DFT results

GGA-PBEsol run on trigonal MoHfN (P3m1), on the lattice of HfMoC finished: near-Fermi-level density of states (DOS, window half-width ≈ 0.2 eV) = 0.346 states/eV per atom, average v_F = 5.560 10⁵ m/s, direction-averaged Drude plasma frequency = 4.602 eV, Drude ħω_p (ab-plane component) = 4.445 eV, intraband plasma energy for polarisation parallel to the c axis = 4.900 eV, ρ_0λ averaged over transport directions = 14.03 10⁻¹⁶ Ω m²
optB88-vdW run on monoclinic AgAl (C2/m), +0.5% biaxial strain in the (100) plane finished: near-Fermi-level density of states (DOS, window half-width ≈ 0.2 eV) = 0.372 states/eV per atom, average v_F = 9.568 10⁵ m/s
WC run on trigonal NiCoMn (P3m1), -1.5% biaxial strain in the (0001) plane finished: near-Fermi-level density of states (DOS, window half-width ≈ 0.2 eV) = 1.628 states/eV per atom, average v_F = 2.625 10⁵ m/s, maximum site-projected spin moment = 0.000 Bohr magnetons
revPBE run on half-Heusler IrMnSb (F-43m), +1.2% uniaxial strain along [001] finished: near-Fermi-level density of states (DOS, window half-width ≈ 0.2 eV) = 0.486 states/eV per atom, average v_F = 4.288 10⁵ m/s, spin polarization near E_F = 43.16 %, maximum site-projected spin moment = 3.294 Bohr magnetons
GGA-PBE run on hexagonal molybdenum phosphide, -1% biaxial strain in the (10-10) plane finished: near-Fermi-level density of states (DOS, window half-width ≈ 0.2 eV) = 0.408 states/eV per atom, average v_F = 5.986 10⁵ m/s, energy difference ΔE with respect to the unstrained lattice = 4.403 meV/atom, average in-plane stress (tensile positive) = -4.700 GPa
r²SCAN run on Sn4Ge3Si3 (Imm2) (remark: doubtful) finished: near-Fermi-level density of states (DOS, window half-width ≈ 0.2 eV) = 0.046 states/eV per atom
LAK run on FeBiI (Pmn21) finished: near-Fermi-level density of states (DOS, window half-width ≈ 0.2 eV) = 0.431 states/eV per atom, spin polarization near E_F = -21.01 %, maximum site-projected spin moment = 2.541 Bohr magnetons
GGA-PBE run on Fe2CoNi (P4/mmm) finished: near-Fermi-level density of states (DOS, window half-width ≈ 0.2 eV) = 1.203 states/eV per atom, spin polarization near E_F = -73.04 %, maximum site-projected spin moment = 2.821 Bohr magnetons
GGA-PBE run on TaNb2 (Fmmm), -2.4% biaxial strain in the (001) plane, other dimensions held finished: near-Fermi-level density of states (DOS, window half-width ≈ 0.2 eV) = 1.401 states/eV per atom, average v_F = 4.787 10⁵ m/s, energy difference ΔE with respect to the unstrained lattice = 27.44 meV/atom, average in-plane stress (tensile positive) = -10.41 GPa
SCAN run on B2 CoHf finished: near-Fermi-level density of states (DOS, window half-width ≈ 0.2 eV) = 0.376 states/eV per atom, average v_F = 6.143 10⁵ m/s, spin polarization near E_F = 51.54 %, maximum site-projected spin moment = 1.428 Bohr magnetons
WC run on orthorhombic NiCo₃B₂ (Fmm2) finished: near-Fermi-level density of states (DOS, window half-width ≈ 0.2 eV) = 1.205 states/eV per atom, spin polarization near E_F = -51.94 %, maximum site-projected spin moment = 0.856 Bohr magnetons
LAK run on tetragonal NiMn₂Fe (P4/mmm) (remark: not the ground state) finished: near-Fermi-level density of states (DOS, window half-width ≈ 0.2 eV) = 0.610 states/eV per atom, average v_F = 3.617 10⁵ m/s, spin polarization near E_F = -36.64 %, maximum site-projected spin moment = 3.329 Bohr magnetons
GGA-PBE run on cubic VGe₃ (Pm3̄n) finished: near-Fermi-level density of states (DOS, window half-width ≈ 0.2 eV) = 0.535 states/eV per atom, maximum site-projected spin moment = 1.398 Bohr magnetons
r²SCAN run on NiAg2Al5 (Pmm2), +2.4% biaxial strain in the (001) plane finished: near-Fermi-level density of states (DOS, window half-width ≈ 0.2 eV) = 0.286 states/eV per atom
GGA-PBEsol run on orthorhombic TiHfSi₄ (F222) finished: near-Fermi-level density of states (DOS, window half-width ≈ 0.2 eV) = 0.352 states/eV per atom
GGA-PBEsol run on hexagonal Al₆CuIr (P6̄m2), at 5 GPa finished: near-Fermi-level density of states (DOS, window half-width ≈ 0.2 eV) = 0.321 states/eV per atom
GGA-PBE run on tetragonal CdZnTe₂ (P4/mmm) finished: near-Fermi-level density of states (DOS, window half-width ≈ 0.2 eV) = 0.503 states/eV per atom, average v_F = 4.918 10⁵ m/s
AM05 run on tetragonal NiCoIrSi₆ (I4mm), +1.5% biaxial strain in the (001) plane finished: near-Fermi-level density of states (DOS, window half-width ≈ 0.2 eV) = 0.287 states/eV per atom
r²SCAN run on Al3Nb3C4 (P3m1) (remark: doubtful: the average over energy may be far from the value at the Fermi level itself, and can even change the other way) finished: near-Fermi-level density of states (DOS, window half-width ≈ 0.2 eV) = 0.531 states/eV per atom
r²SCAN run on B2 CoAl (Pm-3m) finished: near-Fermi-level density of states (DOS, window half-width ≈ 0.2 eV) = 0.379 states/eV per atom, average v_F = 3.442 10⁵ m/s, G_VRH = 118.4 GPa, Hill-averaged Young's modulus = 295.6 GPa, second-order elastic constant C11 = 295.2 GPa, second-order elastic constant C12 = 146.4 GPa; vs measured: Young's modulus = 294 GPa (B2)
optB88-vdW run on orthorhombic Sn₄SSe₃ (Pmm2), on the lattice of Zn4SSe3 finished: near-Fermi-level density of states (DOS, window half-width ≈ 0.2 eV) = 0.438 states/eV per atom
GGA-PBEsol run on cubic niobium monoxide (Pm3̄m) finished: near-Fermi-level density of states (DOS, window half-width ≈ 0.2 eV) = 0.373 states/eV per atom, G_VRH = 161.7 GPa, Hill-averaged Young's modulus = 403.0 GPa, second-order elastic constant C11 = 587.1 GPa, second-order elastic constant C12 = 102.7 GPa, second-order elastic constant C44 = 122.8 GPa
GGA-PBEsol run on SnCuO₂, two-dimensional structure (remark: doubtful) finished: near-Fermi-level density of states (DOS, window half-width ≈ 0.2 eV) = 0.254 states/eV per atom
DFT-LDA run on ZnCu3S4 (P4mm), on the lattice of CdCu3S4 finished: near-Fermi-level density of states (DOS, window half-width ≈ 0.2 eV) = 0.371 states/eV per atom